First-principles data

When a Zr_{Ti}[0] center (site 3 of 3) in Zr₂Ti₃NbN₆ (Pm) (24-atom supercell) is calculated with MVS, the density of electronic states g(E) within roughly 0.4 eV on either side of the Fermi level is 0.369 states/eV per atom.

When an Y_{Sr} center in SrIrZn₂ (R3m) (1 out of 8) is calculated with vdW-DF-C09, the density of electronic states g(E) within roughly 0.4 eV on either side of the Fermi level is 0.454 states/eV per atom.

We ran DFT-PBEsol on a Hᵢ[0] center in Ba₃Cu₃Si₂ (R3̄m) (32-atom supercell) and found that its density of electronic states g(E) within roughly 0.4 eV on either side of the Fermi level is 0.383 states/eV per atom.

We ran DFT-PBEsol on a V_{Al}[0] center in CrAl (P4/nmm) (32-atom supercell) and found that its density of electronic states g(E) within roughly 0.4 eV on either side of the Fermi level is 0.702 states/eV per atom.

When an In_{Zn} center in Sc₂RuZn₂ (I4/mmm) (1 out of 10) is calculated with DFT-HSE06, the density of electronic states g(E) within roughly 0.4 eV on either side of the Fermi level is 0.303 states/eV per atom.

We ran OFR2 on an As_{Ge} center (site 3 of 10) in Sn₂Ge₅ (Cm) (1 out of 30) and found that its density of electronic states g(E) within roughly 0.4 eV on either side of the Fermi level is 0.125 states/eV per atom.

We ran DFT-HSE06 on Zr3NbTa2Au4 (Amm2) and found that its density of electronic states g(E) within roughly 0.4 eV on either side of the Fermi level is 0.623 states/eV per atom and its energy relative to the composition-weighted average of Nb₂TaAu₂ and Zr₂TaAu₂ in their I4/mmm forms is -0.507 meV per atom.

We ran SCAN+rVV10 on Ir₃Ni (P4/mmm) and found that its density of electronic states g(E) within roughly 0.4 eV on either side of the Fermi level is 0.982 states/eV per atom.

When a Ni_{Ta} center (6-fold site) in Ta₃B₂ (P4/mbm) (1 out of 18) is calculated with DFT-PBEsol, the density of electronic states g(E) within roughly 0.4 eV on either side of the Fermi level is 0.368 states/eV per atom.

When Ta substituting for Nb in Nb2Cu3Si (P63/mmc) (1 in 12) is calculated with DFT-HSE06, the density of electronic states g(E) within roughly 0.4 eV on either side of the Fermi level is 0.621 states/eV per atom.

We ran DFT-r2SCAN on a P_{S} center (site 2 of 2) in a sheet of NiCuS₄ (1 out of 24) and found that its density of electronic states g(E) within roughly 0.4 eV on either side of the Fermi level is 0.353 states/eV per atom.

When a Rh_{Sn}[0] center in Rh₂PtSn (P4/mmm) (32-atom supercell) is calculated with r²SCAN+SOC, the density of electronic states g(E) within roughly 0.4 eV on either side of the Fermi level is 0.895 states/eV per atom.